Computed values

According to r2SCAN, Al on Ga's site in beta-Ga2O3 (C2/m) (charge 0, on the Ga site with 6 O at 1.94 to 2.07 Å) has a Bader charge of O (one atom 3.5 Å from the defect's centre) of -1.30 e.
According to HSE06 on r2SCAN geometries, an O atom (bonded to 3 In and 1 Ga; 3.02 Å from the defect) at interstitial H (charge +1; as a hydroxyl; nearest metals Zn at 2.5 Å, Ga at 2.6 Å, Zn at 2.6 Å, In at 2.6 Å and In at 2.8 Å) in amorphous InGaZnO4 of low density (4.75 g/cm³) (remark: such values missed their lab check; a learned potential made the glass) has a quadrupole coupling C_Q of ¹⁷O of -3.26 MHz.
According to r2SCAN-D4//ωB97X-D3(BJ), the gas-phase dissociative ionization e⁻ + RuMeF2 → RuF2⁺ + CH3 + 2 e⁻ (remark: not checked against measurements) has a thermochemical threshold energy at 0 K of 12.27 eV.
According to r2SCAN-D4/SMD//B3LYP-D4 with 12 explicit outer waters, the aqueous equilibrium [Co(H2O)6]²⁺ + C3H10N2 ⇌ [Co(C3H10N2)(H2O)4]²⁺ + 2 H2O (ligand, in any protonation state: 1,3-diaminopropane) (remark: the same calculation in ωB97M-V/SMD missed its lab check; the method's mean absolute error on like measurements is 1.9 log units) has a log10 of the binding constant at 25 °C of 9.2.
According to one-shot HSE06 on r2SCAN+rVV10 orbitals and geometries, a freestanding (010)-oriented monoclinic ZrO2 (P21/c) thin film with a thickness of 5 cation layers (uncovered surfaces) (remark: not checked against measurements; it may have no barrier to the lower form; only metastable; the k-mesh can miss a band edge) has an ionisation energy (face with the higher vacuum level) of 8.54 eV, an ionisation energy (face with the lower vacuum level) of 8.39 eV, an electron affinity (face with the higher vacuum level) of 3.71 eV, an electron affinity (face with the lower vacuum level) of 3.57 eV and a calculated band gap (counting any surface states) of 4.8 eV.
At the transition-state theory on ωB97M(2)//PBE0-D3(BJ) level, the gas-phase reaction P(NEt2)3 → P(NHEt)(NEt2)2 + C2H4 (remark: not checked against measurements) shows a log10 of the high-pressure rate constant in s⁻¹ (200 °C) of -18.6, a log10 of the high-pressure rate constant in s⁻¹ (300 °C) of -13.0 and a log10 of the high-pressure rate constant in s⁻¹ (400 °C) of -9.0.
According to ωB97M-V/C-PCM//B3LYP-D4, the aqueous reaction between the H2F3⁻ anion and SiH(SiH3)2-H (a cluster analogue of silicon) that breaks the Si–H bond (3 additional explicit H₂O, etchant at 1 mol L⁻¹, associative reaction path) (remark: this method missed its lab check; the change with temperature is unreliable) has a log10 of the Eyring rate per bond in s⁻¹ (80 °C, 1 mol/L of etchant) of -1.9.
According to r2SCAN, a free-standing 1.07 nm thick (0001) film of Ru (P63/mmc) (5 atomic layers, with 7.9 O atoms/nm² adsorbed in an ordered layer on the top face, 300 K, current along [1-100]) (remark: not checked against measurements) has a ballistic conductance per width of 18.5 G₀/nm, a ballistic conductance per cross-sectional area of 1.34 ×10¹⁵ S/m², a ratio to the bulk's ballistic conductance per area of 0.956, a ratio to the bulk's conductivity (at the same constant relaxation time) of 0.668 and a ratio to the clean film's ballistic conductance (along the same crystal direction) of 0.774.
According to rev-vdW-DF2, cyclo[C(CH2)CHCHCHCH]* + O* → cyclo[C(CH)CHCHCHCH]* + OH* on Ir(211) (remark: not checked against measurements) has a reaction energy (each species adsorbed separately) of 0.43 eV.
According to ωB97M-V//r2SCAN+rVV10, the reaction O-H* + SiMe3Cl → O-SiMe3* + HCl (SiMe3Cl = chlorotrimethylsilane) on a-HfO2 (6.7 OH/nm²) (surface cell area 1.19 nm²) (remark: r2SCAN+rVV10 missed its lab check on barriers; a lower path may exist; one patch of a glass that a learned potential made) has an activation barrier (from the adsorbed state) of 0.98 eV and a transition-state energy (relative to the separated reactants) of 0.03 eV.
According to r2SCAN+rVV10, S substituting for Al at the coincidence interface of Al3Sc(111) with two sheets of graphene (0.87 nm² per solute atom, 3:16 coincidence of surface unit cells, 30° in-plane rotation, strain in graphene of 1.8% and 1.8%) (remark: not checked against measurements; an idealized interface, with no sites tried inside the graphene) has a segregation energy from a substitutional site in bulk Al3Sc (negative if bound) (most stable site) of -1.84 eV.
At the PBEsol + defect scattering theory level, a titanium interstitial (Ti(i)) in titanium disilicide (Fddd) (a shortest, b intermediate, c longest) (remark: not checked against measurements; a host atom left its site as it relaxed) shows a residual resistivity in the dilute limit (averaged over directions) of 24.5 μΩ cm per at.%.
According to r2SCAN-D4/SMD//B3LYP-D4 with no outer waters and a literature proton hydration energy, the aqueous half-reaction [NiF3(H2O)3] + e⁻ ⇌ [NiF3(H2O)3]⁻ (remark: the same calculation in ωB97M-V/SMD missed its lab check; the method's mean absolute error on like measurements is 0.26 V) has a standard reduction potential vs SHE of 1.13 V.
At the one-shot HSE06 on r2SCAN+rVV10 orbitals and geometries level, a free-standing (101) film of 6 cation layers cut from tetragonal (P42/nmc) HfO2 (indexed on a 3.6 × 3.6 × 5.2 Å cell, bare, doped with 2 Sm for Hf and 1 O vacancy per 45 Å² cell, dopants in the outermost cation layer) (remark: not checked against measurements; the doped film is only metastable; the k-mesh can miss a band edge; 4f levels left out) shows an ionisation energy (face near the dopants) of 7.67 eV, an ionisation energy (far face) of 7.88 eV, an electron affinity (face near the dopants) of 1.91 eV, an electron affinity (far face) of 2.12 eV and a calculated band gap (counting any surface states) of 5.8 eV.
According to transition-state theory on optB88-vdW//r2SCAN+rVV10, the reaction Mo(MeCp)(CO)2(NO) → Mo(MeCp)(CO)(NO)* + CO (Mo(MeCp)(CO)2(NO) = dicarbonyl(methylcyclopentadienyl)(nitrosyl)molybdenum) at a full inhibitor layer of (dimethylamino)trimethylsilane (bound by SiMe3(NMe2) + H* → SiC3H9* + C2H7N; 2.7 per nm²) on amorphous Al2O3 with 7.2 OH per nm² (1.11 nm² cell, gas at 10 Pa) (remark: not checked against measurements; an unconfirmed saddle; one patch of a glass that a learned potential made; the slab has a lower form; with estimated vibrations) has a log10 of the net rate per site in s⁻¹, ignoring competing reactions (150 °C) of -24.0, a log10 of the net rate per site in s⁻¹, ignoring competing reactions (250 °C) of -19.9 and a log10 of the net rate per site in s⁻¹, ignoring competing reactions (350 °C) of -17.1.
According to ωB97M-V without VV10//ωB97X-D3(BJ), gaseous ZnH(iPr) (name: hydrido(isopropyl)zinc) (remark: not checked against measurements) has a mean static electronic polarizability of 9.80 Å³.